{"compound": "Li3GdS3", "space_group": "P-31m", "method": "DFT (r2SCAN)", "net magnetization [μB/atom]": 0.00}
{"compound": "Cs16Hg8I7Br24Cl (001)", "space_group": "Cm", "method": "DFT (r2SCAN)", "surface energy σ [J m⁻²]": 0.07}
{"compound": "Ti2MoZn", "space_group": "P4/mmm", "method": "DFT (r2SCAN)", "formation energy per atom [eV/atom]": -0.21}
{"compound": "Ba8Sr23RhO32", "space_group": "Pmmm", "method": "PBE0", "cell volume per atom [Å³/atom]": 18.0}
{"compound": "defect chalcopyrite HgIn2Te4", "system": "Sb substituting for Te (Sb_{Te})", "method": "r2SCAN+rVV10, against HSE06's band edges", "depth of the deepest CTL from the closest band edge [eV]": 0.33, "donor ionization energy [eV]": 1.21, "dopant acceptor level above the VBM [eV]": 0.33}
{"compound": "Ag2MgSiSe4", "space_group": "I-42m", "method": "the study of doping limits (r2SCAN+rVV10, against HSE06's band edges)", "E_CBM − E_pin for n-type doping [eV]": 0.92, "p-type doping limit above the VBM [eV]": 0.08}
{"compound": "Ag2MgGeO4 (010)", "space_group": "Pc", "method": "DFT (r2SCAN)", "E_vac − E_VBM [eV]": 5.39}
{"compound": "Zr2PbC", "space_group": "P63/mmc", "system": "neutral C vacancy", "method": "DFT (r2SCAN)", "net moment change per monovacancy (ΔM_vac) [μ_B]": 0.00}
{"compound": "Ca8Pt7TiF48", "space_group": "R-3", "method": "r2SCAN0", "formation energy per atom [eV/atom]": -2.85}
{"compound": "CuAl2AsSe2", "space_group": "I-4m2", "method": "HSE06+D3", "formation energy per atom [eV/atom]": -0.67}
{"compound": "Th2Ni7", "space_group": "R-3m", "method": "DFT (r2SCAN)", "theoretical density [g/cm^3]": 11.17, "energy above the convex hull of competing phases [meV/atom]": 0, "cohesive energy (E_coh) [eV/atom]": 5.32, "DOS at the Fermi level [per eV per atom]": 0.75}
{"compound": "AsTeS5", "space_group": "P1", "method": "r2SCAN+rVV10", "cell volume per atom [Å³/atom]": 29.2}
{"compound": "Sr8Y3Cu8ScNb4O32", "space_group": "P1", "method": "r2SCAN+U", "cell volume per atom [Å³/atom]": 12.3}
{"compound": "Cd2In2O5", "space_group": "R3m", "system": "(01-12) surface", "method": "DFT (r2SCAN)", "remark": "may be polar", "surface energy σ [J m⁻²]": 0.98}
{"compound": "Tl7CuSn8P8S32", "space_group": "P1", "method": "HSEsol", "formation energy per atom [eV/atom]": -0.42}
{"compound": "LaNiB3O7", "space_group": "Cmme", "method": "r2SCANh", "net magnetization [μB/atom]": 0.00}
{"compound": "Nb5B6 (101)", "space_group": "Cmmm", "method": "DFT (r2SCAN)", "surface energy σ [J m⁻²]": 3.03}
{"compound": "scheelite-type barium molybdate", "space_group": "I41/a", "experiment": "optical gap 4.47 eV (scheelite, powder, ball-milled 30 min at 850 rpm, crystallite size 27 nm, UV-Vis absorption), density 4.975 g/cm³ (298 K)", "method": "HSEsol", "theoretical smallest direct gap [eV]": 5.73, "theoretical density [g/cm^3]": 5.07, "energy above the convex hull of competing phases [meV/atom]": -105}
{"compound": "AgGaAl2", "space_group": "R-3m", "system": "(10-11) surface", "method": "DFT (r2SCAN)", "surface energy σ [J m⁻²]": 0.72}
{"compound": "HfNb5C4 (11-1)", "space_group": "C2/m", "method": "DFT (r2SCAN)", "electron work function [eV]": 3.37}
{"compound": "Sc4TaN5 (010)", "space_group": "Immm", "method": "DFT (r2SCAN)", "adsorption energy of intact N2 (r²SCAN) [eV]": -0.44}
{"compound": "Ag4CdGe2S7", "space_group": "Cc", "method": "DFT (r2SCAN)", "theoretical density [g/cm^3]": 4.78, "energy above the convex hull of competing phases [meV/atom]": 4, "cohesive energy (E_coh) [eV/atom]": 3.29}
{"compound": "Zr2RuGa3 (10-10)", "space_group": "P63/mmc", "method": "r2SCAN+rVV10", "surface energy σ [J m⁻²]": 1.80}
{"compound": "Hf2PdAl3", "space_group": "P63/mmc", "method": "DFT (r2SCAN)", "remark": "the magnetic order is undecided", "highest magnetic moment on any atom [μ_B]": 0.37, "net magnetization [T]": 0.15, "abs(P(E_F)) [%]": 13, "energy change from FM to the most stable non-FM ordering [meV per magnetic atom]": 3}